{"formula": "KNaBi2Ti4O12", "sg": "Amm2", "xc": "DD-RSH-CAM", "computed smallest direct gap [eV]": 4.966}
{"formula": "SrCaY4O8", "sg": "Amm2", "case": "+1.2% biaxial strain in the (001) plane", "xc": "PET-OMAD-S (machine-learned potential)", "energy relative to the unstrained cell [meV/atom]": 2.754, "mean in-plane stress, positive in tension [GPa]": 2.574}
{"formula": "TiHfCr", "sg": "Imma", "xc": "r2SCAN", "bulk modulus [GPa]": 140}
{"formula": "URhSn5", "sg": "P4/mmm", "xc": "PBEsol", "volume [Å³ per atom]": 22.7}
{"formula": "SnSi4", "sg": "I-4m2", "case": "+1% biaxial strain in the (001) plane", "xc": "PBEsol", "energy relative to the unstrained cell [meV/atom]": 1.891, "mean in-plane stress, positive in tension [GPa]": 1.331}
{"formula": "CuAgSc2S3Te", "sg": "Cm", "case": "on the lattice of CuAgAl2S3Te", "xc": "HSE06", "computed band gap [eV]": 1.53}
{"formula": "MoReS4", "sg": "P-6m2", "case": "1 GPa", "xc": "LDA", "net moment [μB per atom]": 0.00}
{"formula": "Y3Hg4Al2", "sg": "C2/m", "case": "cell parameters taken from Y3Zn4Al2", "xc": "r2SCAN", "density of states within about 0.2 eV of the Fermi level [states/eV per atom]": 0.452}
{"formula": "In7PAs6", "sg": "R3m", "xc": "MACE-MPA-0 (machine-learned potential)", "shear modulus (Hill average) [GPa]": 21.51, "Young's modulus (Hill average) [GPa]": 57.06, "elastic constant C11 [GPa]": 90.27, "elastic constant C12 [GPa]": 40.27, "elastic constant C13 [GPa]": 33.83, "elastic constant C33 [GPa]": 97.03}
{"formula": "PdHgIn4", "sg": "P4/mmm", "xc": "r2SCAN", "remark": "without LO-TO splitting", "top optical phonon [cm⁻¹]": 158}
{"formula": "Mn4VPtC2", "sg": "Immm", "xc": "r2SCAN", "density of states within about 0.2 eV of the Fermi level [states/eV per atom]": 0.973}
{"formula": "CaCu3O4", "sg": "Cmmm", "case": "under uniaxial strain of -1% in the [010] direction", "xc": "PBEsol", "net moment [μB per atom]": 0.03}
{"formula": "33R-SiC", "case": "+1.2% equibiaxial strain in (10-10)", "xc": "r2SCAN", "lattice constant c [Å]": 84.06, "density [g/cm³]": 3.159, "mean distance to the nearest neighbour [Å]": 1.888, "shortest distance from Si to its first shell of neighbours [Å]": 1.888, "longest distance from Si to its first shell of neighbours [Å]": 1.913, "strain normal to the (10-10) plane [%]": -0.345, "measured": "unstrained SiC (33R, R3m): a = 3.073, c = 82.96 Å; unstrained SiC (4H, P63mc): density 3.21 g/cm³"}
{"formula": "Nb3VO8F4", "sg": "Pmm2", "xc": "r2SCAN", "energy of formation [eV per atom]": -2.98}
{"formula": "K2PdF3Cl", "sg": "Amm2", "xc": "PBEsol", "onset of strong absorption (10 per μm) [eV]": 4.286, "reflectance at 589 nm [%]": 8.648, "refractive index at 589 nm": 1.832, "extinction coefficient at 589 nm": 0.035, "extinction coefficient at 193 nm": 0.182}
{"formula": "Ti2NbB4", "sg": "Immm", "xc": "MS0", "computed band gap [eV]": 0.00}
{"formula": "Sr3PbSn2O9", "sg": "P-3m1", "case": "4 GPa", "xc": "HSE06", "lattice constant a [Å]": 5.762, "lattice constant c [Å]": 7.068, "density [g/cm³]": 6.957, "mean distance to the nearest neighbour [Å]": 2.191, "shortest distance from O to its first shell of neighbours [Å]": 2.012, "longest distance from O to its first shell of neighbours [Å]": 2.086}
{"formula": "NbCo3B2", "sg": "P6/mmm", "xc": "PBEsol", "bulk modulus [GPa]": 296}
{"formula": "CoRhNi4Al8", "sg": "P2/m", "xc": "PBEsol", "volume [Å³ per atom]": 13.1}
{"formula": "RhCuAl2", "sg": "P4/mmm", "xc": "WC", "lowest optical phonon at the zone centre (negative if imaginary) [cm⁻¹]": 135.3}
{"formula": "Hf2Co6C", "sg": "Fm-3m", "case": "spins ferromagnetic", "xc": "HSE06", "net moment [μB per atom]": 0.24}
{"formula": "MnCo", "sg": "Pnma", "xc": "r2SCAN", "volume [Å³ per atom]": 10.1}
{"formula": "SrMg2InGe", "sg": "I4mm", "xc": "PBEsol", "volume [Å³ per atom]": 25.0}
{"formula": "LaBiO4", "sg": "C2/c", "xc": "HSE06", "computed smallest direct gap [eV]": 2.662}
{"formula": "Al4Se4TeS", "sg": "Pmm2", "case": "-1.5% biaxial strain in the (100) plane", "xc": "evGW@r2SCAN", "computed band gap [eV]": 4.05}
{"formula": "Cr3Pd", "sg": "Pm-3n", "xc": "r2SCAN+rVV10", "computed band gap [eV]": 0.00}
{"formula": "Zr3MoC4", "sg": "I4/mmm", "case": "cell parameters taken from Ti3MoC4", "xc": "HSE06", "density of states within about 0.2 eV of the Fermi level [states/eV per atom]": 0.235}
{"formula": "TiMn2Mg", "sg": "P4/mmm", "xc": "TM", "remark": "doubtful", "net moment [μB per atom]": 0.93}
{"formula": "Zn5MnPt6", "sg": "Immm", "xc": "HSE12", "remark": "not the ground state", "density of states within about 0.4 eV of the Fermi level [states/eV per atom]": 0.171, "spin polarisation near the Fermi level [%]": -2.64, "largest spin moment on one atom [μB]": 4.447}
{"formula": "Na2LaYS4", "sg": "P2/m", "xc": "HSE06", "density [g/cm³]": 3.466, "mean distance to the nearest neighbour [Å]": 2.824, "lattice constant a [Å]": 7.053, "lattice constant b [Å]": 4.089, "lattice constant c [Å]": 7.088, "β of the conventional cell [°]": 109.6}
{"formula": "CoNi2Cu3Al6", "sg": "Pm", "xc": "HSE06", "density of states within about 0.4 eV of the Fermi level [states/eV per atom]": 0.196, "spin polarisation near the Fermi level [%]": -7.30, "largest spin moment on one atom [μB]": 1.373}
{"formula": "C10H4F2O2S", "sg": "Pnma", "xc": "DSH", "computed smallest direct gap [eV]": 6.560}